DFT results

HSE06 predicts that Na2ScBiSe2S2 (P2/m) (+1% biaxial strain in the (001) plane) has a volume of 23.9 Å³ per atom.
r2SCAN gives Lu₂C₂N₄O (C2/c, no. 15) a calculated smallest direct gap of 4.202 eV.
PBEsol gives zinc blende SiSn a calculated band gap of 0.46 eV.
MACE-MPA-0 (machine-learned potential) gives In₃AuAg (P2/m, no. 10) a bulk modulus of 45 GPa.
LDA predicts that Ti2CoSi2 (P4/mbm) has a density of states within about 0.2 eV of the Fermi level of 0.504 states/eV per atom.
r2SCAN+SOC predicts that SiTe₃ (P4/mmm, no. 123) has a calculated band gap of 0.00 eV.
r2SCAN gives Zn₂Cd₃Se₃Te₂ (Cm, no. 8) (-0.75% uniaxial strain along [100]) (remark: doubtful) a hole mass (harmonic mean over directions) of 0.445 m_e.
r2SCAN predicts that Pt₆FeCr (P4/mmm, no. 123) (+0.8% biaxial strain in the (110) plane) has a magnetic moment of 1.02 μB per atom.
rev-vdW-DF2 predicts that IF₅ (Cmc2₁, no. 36) (+2% biaxial strain in the (001) plane) has an energy relative to the unstrained cell of 0.582 meV/atom and a mean in-plane stress, positive in tension of 0.287 GPa.
PBEsol gives AuTaF6 (P42/mcm) an electron effective mass of 0.67 electron masses.
HSE06 gives HfBa₂O₄ (I4/mmm, no. 139) a calculated smallest direct gap of 5.107 eV.
PBEsol gives Pr₂O₃ (P-3m1, no. 164) (-2.4% biaxial strain in the (11-20) plane) a strain normal to the (11-20) plane of 2.386 %.
PBEsol gives Sc₄SiGe₃ (Cm, no. 8) (Imm2 order) a density of states within about 0.4 eV of the Fermi level of 0.515 states/eV per atom and an energy relative to the Cm order of -0.603 meV/atom.
r2SCAN+SOC gives Ag₅Ca₄Sr (P4/mmm, no. 123) (+1% biaxial strain in the (001) plane, other dimensions held) (remark: doubtful) a density of states within about 0.2 eV of the Fermi level of 0.685 states/eV per atom.
HISS gives Pt₄FeMn₃ (P4/mmm, no. 123) (remark: not the ground state) a volume of 15.1 Å³ per atom.
HSE06 gives HgCdBeSe₃ (Cm, no. 8) a calculated smallest direct gap of 1.505 eV, a shear modulus (Hill average) of 23.75 GPa, a Young's modulus (Hill average) of 62.66 GPa, a Poisson's ratio (Hill average) of 0.319, a longitudinal speed of sound in a polycrystal of 3.762 km/s and a transverse speed of sound in a polycrystal of 1.940 km/s.